Simulation summary

Formula & Symmetry & System & Theory & Result \\
\hline
orthorhombic YNi$_4$Si & Cmmm, orthorhombic & r2SCAN structure, axes c < a < b & r²SCAN & G/A (ballistic) across (001) 0.680 ×10¹⁵ S/m²; G/A (ballistic) across (100) 0.581 ×10¹⁵ S/m²; G/A (ballistic) across (010) 0.728 ×10¹⁵ S/m²; G/A (ballistic) across (110) 0.611 ×10¹⁵ S/m²; G/A (ballistic) across (101) 0.645 ×10¹⁵ S/m²; G/A (ballistic) across (011) 0.717 ×10¹⁵ S/m² \\
Heusler YAu$_2$In & - & r2SCAN structure & HSE & G/A (ballistic) across (001) 0.595 ×10¹⁵ S/m²; G/A (ballistic) across (110) 0.593 ×10¹⁵ S/m²; G/A (ballistic) across (111) 0.633 ×10¹⁵ S/m² \\
ScIr3B & Pm-3m & r2SCAN structure & LAK & G/A (ballistic) across (001) 0.544 ×10¹⁵ S/m²; G/A (ballistic) across (110) 0.511 ×10¹⁵ S/m²; G/A (ballistic) across (111) 0.526 ×10¹⁵ S/m² \\
K2Au3 & Immm & r2SCAN structure, axes a < b < c & r²SCAN & G/A (ballistic) across (001) 0.128 ×10¹⁵ S/m²; G/A (ballistic) across (100) 0.289 ×10¹⁵ S/m²; G/A (ballistic) across (010) 0.301 ×10¹⁵ S/m²; G/A (ballistic) across (110) 0.337 ×10¹⁵ S/m²; G/A (ballistic) across (101) 0.278 ×10¹⁵ S/m²; G/A (ballistic) across (011) 0.281 ×10¹⁵ S/m² \\